First-principles data

Formula	System	Method	Remark	Result
4-layer stack of BN in Ab Bc Ca Ab stacking	bottom-up stacking notation, uppercase anions	HSE06 on r2SCAN+rVV10 geometries	not checked against measurements	mean electrostatic potential at layer 2's atoms minus layer 1's (from the bottom) 133.7 mV; mean electrostatic potential at layer 3's atoms minus layer 2's (from the bottom) 116.9 mV; mean electrostatic potential at layer 4's atoms minus layer 3's (from the bottom) 90.2 mV
4L-WS₂ in the AbA-BcB-AbA-BcB configuration	bottom-up stacking notation, uppercase anions	optB86b-vdW	not checked against measurements	mean electrostatic potential at layer 2's atoms minus layer 1's (from the bottom) -48.8 mV; mean electrostatic potential at layer 3's atoms minus layer 2's (from the bottom) 56.5 mV; mean electrostatic potential at layer 4's atoms minus layer 3's (from the bottom) -63.9 mV
a 4-layer stack of H-MoTe2 in AbA BcB CaC AcA stacking	sites lettered from the bottom, anions in capitals	rev-vdW-DF2	not checked against measurements	mean electrostatic potential at layer 2's atoms minus layer 1's (from the bottom) -47.8 mV; mean electrostatic potential at layer 3's atoms minus layer 2's (from the bottom) -56.5 mV; mean electrostatic potential at layer 4's atoms minus layer 3's (from the bottom) -11.4 mV
5-layer stack of MoS2 in AbA BcB CaC AbA BaB stacking	bottom-up stacking notation, uppercase anions	rev-vdW-DF2	not checked against measurements	mean electrostatic potential at layer 2's atoms minus layer 1's (from the bottom) -52.8 mV; mean electrostatic potential at layer 3's atoms minus layer 2's (from the bottom) -63.0 mV; mean electrostatic potential at layer 4's atoms minus layer 3's (from the bottom) -63.4 mV; mean electrostatic potential at layer 5's atoms minus layer 4's (from the bottom) -10.3 mV
a 5-layer stack of WSe2 in AbA BcB AbA BaB AcA stacking	sites lettered from the bottom, anions in capitals	r2SCAN+rVV10	not checked against measurements	mean electrostatic potential at layer 2's atoms minus layer 1's (from the bottom) -38.7 mV; electron transfer upward from layer 1 to layer 2 1.35 ×10¹² cm⁻²; mean electrostatic potential at layer 3's atoms minus layer 2's (from the bottom) 46.9 mV; electron transfer upward from layer 2 to layer 3 -1.47 ×10¹² cm⁻²; mean electrostatic potential at layer 4's atoms minus layer 3's (from the bottom) -0.2 mV; electron transfer upward from layer 3 to layer 4 0.00 ×10¹² cm⁻²
3-layer stack of MoSi2N4 in AbBcBbA CaAbAaC AbBcBbA stacking	bottom-up stacking notation, uppercase anions	HSE06 on r2SCAN+rVV10 geometries	not checked against measurements	mean electrostatic potential at layer 2's atoms minus layer 1's (from the bottom) -118.3 mV; mean electrostatic potential at layer 3's atoms minus layer 2's (from the bottom) 118.3 mV